Simulation summary

With a learned potential, harmonic, on a structure that the potential relaxed and DFT didn't, we obtain for rhombohedral Cs$_{3}$RbCu$_{3}$Cd$_{5}$Sb$_{15}$ (R3, no. 146) (element: Cs) a lowest zone-center optical phonon frequency (MLIP, imaginary shown as negative) of 30 cm-1, a ML-potential frequency of the top Gamma-point phonon excluding the LO shift of 202 cm-1, a MLIP-predicted frequency of the softest cell-doubling mode (negative for an unstable mode) of 23 cm-1, a MLIP minimum phonon frequency ω$_{min}$ (negative if imaginary, otherwise 0) of 0 cm-1, a highest phonon frequency from a machine-learned interatomic potential of 202 cm-1 and a mean phonon frequency ⟨ω⟩ (MLIP) of 106 cm-1.
Calculations on tetragonal titanium copper hydride Ti$_{2}$CuH$_{3}$ (P4/nmm, no. 129) (element: H) with PET-MAD, harmonic (on a structure that the potential relaxed and DFT didn't) yield a lowest zone-center optical phonon frequency (MLIP, imaginary shown as negative) of 97 cm-1, a ML-potential frequency of the top Gamma-point phonon excluding the LO shift of 1322 cm-1, a MLIP-predicted frequency of the softest cell-doubling mode (negative for an unstable mode) of 34 cm-1, a MLIP minimum phonon frequency ω$_{min}$ (negative if imaginary, otherwise 0) of 0 cm-1, a highest phonon frequency from a machine-learned interatomic potential of 1332 cm-1 and a mean phonon frequency ⟨ω⟩ (MLIP) of 694 cm-1.
With a learned potential, harmonic, on a structure that the potential relaxed and DFT didn't, we obtain for orthorhombic CsNb$_{2}$HO$_{5}$ (Pna2$_{1}$, no. 33) a lowest zone-center optical phonon frequency (MLIP, imaginary shown as negative) of 32 cm-1, a ML-potential frequency of the top Gamma-point phonon excluding the LO shift of 1464 cm-1, a MLIP-predicted frequency of the softest cell-doubling mode (negative for an unstable mode) of 30 cm-1, a MLIP minimum phonon frequency ω$_{min}$ (negative if imaginary, otherwise 0) of 0 cm-1, a highest phonon frequency from a machine-learned interatomic potential of 1519 cm-1 and a mean phonon frequency ⟨ω⟩ (MLIP) of 408 cm-1.
With a learned potential, harmonic, on a structure that the potential relaxed and DFT didn't, we obtain for triclinic sodium bismuth titanium oxide NaBiTi$_{2}$O$_{6}$ (P1, no. 1) a lowest zone-center optical phonon frequency (MLIP, imaginary shown as negative) of 45 cm-1, a ML-potential frequency of the top Gamma-point phonon excluding the LO shift of 912 cm-1, a MLIP-predicted frequency of the softest cell-doubling mode (negative for an unstable mode) of 39 cm-1, a MLIP minimum phonon frequency ω$_{min}$ (negative if imaginary, otherwise 0) of 0 cm-1, a highest phonon frequency from a machine-learned interatomic potential of 913 cm-1 and a mean phonon frequency ⟨ω⟩ (MLIP) of 336 cm-1.
Calculations on La2SnSe4 (I-42d) with a learned potential, harmonic, on a structure that the potential relaxed and DFT didn't yield a lowest zone-center optical phonon frequency (MLIP, imaginary shown as negative) of -25 cm-1, a ML-potential frequency of the top Gamma-point phonon excluding the LO shift of 178 cm-1, a MLIP-predicted frequency of the softest cell-doubling mode (negative for an unstable mode) of -21 cm-1, a MLIP minimum phonon frequency ω$_{min}$ (negative if imaginary, otherwise 0) of -25 cm-1 and a highest phonon frequency from a machine-learned interatomic potential of 205 cm-1.
Calculations on cubic rubidium magnesium fluoride RbMgF$_{3}$ (Pm-3m, no. 221) with a learned potential, harmonic, on a structure that the potential relaxed and DFT didn't yield a lowest zone-center optical phonon frequency (MLIP, imaginary shown as negative) of 160 cm-1, a ML-potential frequency of the top Gamma-point phonon excluding the LO shift of 419 cm-1, a MLIP-predicted frequency of the softest cell-doubling mode (negative for an unstable mode) of 105 cm-1, a MLIP minimum phonon frequency ω$_{min}$ (negative if imaginary, otherwise 0) of 0 cm-1, a highest phonon frequency from a machine-learned interatomic potential of 524 cm-1 and a mean phonon frequency ⟨ω⟩ (MLIP) of 257 cm-1.
Calculations on orthorhombic molybdenum beryllium germanide MoBeGe (Cmcm, no. 63) (element: Ge) with PET-OMAD, harmonic (on a structure that the potential relaxed and DFT didn't) yield a lowest zone-center optical phonon frequency (MLIP, imaginary shown as negative) of 142 cm-1, a ML-potential frequency of the top Gamma-point phonon excluding the LO shift of 821 cm-1, a MLIP-predicted frequency of the softest cell-doubling mode (negative for an unstable mode) of 85 cm-1, a MLIP minimum phonon frequency ω$_{min}$ (negative if imaginary, otherwise 0) of 0 cm-1, a highest phonon frequency from a machine-learned interatomic potential of 828 cm-1 and a mean phonon frequency ⟨ω⟩ (MLIP) of 316 cm-1.
With a learned potential, harmonic, on a structure that the potential relaxed and DFT didn't, we obtain for Ta(TeO3)2Cl (P-1) a lowest zone-center optical phonon frequency (MLIP, imaginary shown as negative) of 31 cm-1, a ML-potential frequency of the top Gamma-point phonon excluding the LO shift of 1024 cm-1, a MLIP-predicted frequency of the softest cell-doubling mode (negative for an unstable mode) of -63 cm-1, a MLIP minimum phonon frequency ω$_{min}$ (negative if imaginary, otherwise 0) of -63 cm-1 and a highest phonon frequency from a machine-learned interatomic potential of 1030 cm-1.
With a learned potential, harmonic, on a structure that the potential relaxed and DFT didn't, we obtain for orthorhombic intermetallic HfTiMo (Imma, no. 74) a lowest zone-center optical phonon frequency (MLIP, imaginary shown as negative) of 114 cm-1, a ML-potential frequency of the top Gamma-point phonon excluding the LO shift of 333 cm-1, a MLIP-predicted frequency of the softest cell-doubling mode (negative for an unstable mode) of 61 cm-1, a MLIP minimum phonon frequency ω$_{min}$ (negative if imaginary, otherwise 0) of 0 cm-1, a highest phonon frequency from a machine-learned interatomic potential of 333 cm-1 and a mean phonon frequency ⟨ω⟩ (MLIP) of 151 cm-1.
Calculations on orthorhombic CsSbF$_{6}$ (Cmmm, no. 65) with a learned potential, harmonic, on a structure that the potential relaxed and DFT didn't yield a lowest zone-center optical phonon frequency (MLIP, imaginary shown as negative) of -34 cm-1, a ML-potential frequency of the top Gamma-point phonon excluding the LO shift of 669 cm-1, a MLIP-predicted frequency of the softest cell-doubling mode (negative for an unstable mode) of -44 cm-1, a MLIP minimum phonon frequency ω$_{min}$ (negative if imaginary, otherwise 0) of -44 cm-1 and a highest phonon frequency from a machine-learned interatomic potential of 710 cm-1.
Calculations on tetragonal lithium palladium indium germanide LiPd$_{4}$InGe (P4/mmm, no. 123) (element: Li) with a learned potential, harmonic, on a structure that the potential relaxed and DFT didn't yield a lowest zone-center optical phonon frequency (MLIP, imaginary shown as negative) of 93 cm-1, a ML-potential frequency of the top Gamma-point phonon excluding the LO shift of 387 cm-1, a MLIP-predicted frequency of the softest cell-doubling mode (negative for an unstable mode) of 51 cm-1, a MLIP minimum phonon frequency ω$_{min}$ (negative if imaginary, otherwise 0) of 0 cm-1, a highest phonon frequency from a machine-learned interatomic potential of 389 cm-1 and a mean phonon frequency ⟨ω⟩ (MLIP) of 175 cm-1.
With a learned potential, harmonic, on a structure that the potential relaxed and DFT didn't, we obtain for hexagonal Sc$_{3}$BSe$_{6}$ (P6$_{3}$/m, no. 176) (element: B) a lowest zone-center optical phonon frequency (MLIP, imaginary shown as negative) of 48 cm-1, a ML-potential frequency of the top Gamma-point phonon excluding the LO shift of 738 cm-1, a MLIP-predicted frequency of the softest cell-doubling mode (negative for an unstable mode) of 27 cm-1, a MLIP minimum phonon frequency ω$_{min}$ (negative if imaginary, otherwise 0) of 0 cm-1, a highest phonon frequency from a machine-learned interatomic potential of 741 cm-1 and a mean phonon frequency ⟨ω⟩ (MLIP) of 206 cm-1.
Calculations on tetragonal cesium mercury lead arsenide CsHg$_{4}$PbAs$_{2}$ (P4/mmm, no. 123) (element: Cs) with PET-MAD, harmonic, on a structure that the potential relaxed and DFT didn't yield a lowest zone-center optical phonon frequency (MLIP, imaginary shown as negative) of -15 cm-1, a ML-potential frequency of the top Gamma-point phonon excluding the LO shift of 126 cm-1, a MLIP-predicted frequency of the softest cell-doubling mode (negative for an unstable mode) of -29 cm-1, a MLIP minimum phonon frequency ω$_{min}$ (negative if imaginary, otherwise 0) of -29 cm-1 and a highest phonon frequency from a machine-learned interatomic potential of 149 cm-1.
Calculations on tetragonal Pt$_{4}$SiH$_{2}$ (P4/mmm, no. 123) (element: H, at: M) with a learned potential, harmonic, on a structure that the potential relaxed and DFT didn't yield a lowest zone-center optical phonon frequency (MLIP, imaginary shown as negative) of 73 cm-1, a ML-potential frequency of the top Gamma-point phonon excluding the LO shift of 764 cm-1, a MLIP-predicted frequency of the softest cell-doubling mode (negative for an unstable mode) of 13 cm-1, a MLIP minimum phonon frequency ω$_{min}$ (negative if imaginary, otherwise 0) of 0 cm-1, a highest phonon frequency from a machine-learned interatomic potential of 770 cm-1 and a mean phonon frequency ⟨ω⟩ (MLIP) of 290 cm-1.
Calculations on monoclinic Ca$_{2}$InS$_{2}$Br$_{3}$ (C2/m, no. 12) with PET-MAD, harmonic (on a structure that the potential relaxed and DFT didn't) yield a lowest zone-center optical phonon frequency (MLIP, imaginary shown as negative) of 25 cm-1, a ML-potential frequency of the top Gamma-point phonon excluding the LO shift of 351 cm-1, a MLIP-predicted frequency of the softest cell-doubling mode (negative for an unstable mode) of 11 cm-1, a MLIP minimum phonon frequency ω$_{min}$ (negative if imaginary, otherwise 0) of 0 cm-1, a highest phonon frequency from a machine-learned interatomic potential of 357 cm-1 and a mean phonon frequency ⟨ω⟩ (MLIP) of 153 cm-1.
With PET-OMat, harmonic (on a structure that the potential relaxed and DFT didn't), we obtain for tetragonal LaBAs$_{2}$ (I-42d, no. 122) a lowest zone-center optical phonon frequency (MLIP, imaginary shown as negative) of 88 cm-1, a ML-potential frequency of the top Gamma-point phonon excluding the LO shift of 508 cm-1, a MLIP-predicted frequency of the softest cell-doubling mode (negative for an unstable mode) of 55 cm-1, a MLIP minimum phonon frequency ω$_{min}$ (negative if imaginary, otherwise 0) of 0 cm-1, a highest phonon frequency from a machine-learned interatomic potential of 510 cm-1 and a mean phonon frequency ⟨ω⟩ (MLIP) of 215 cm-1.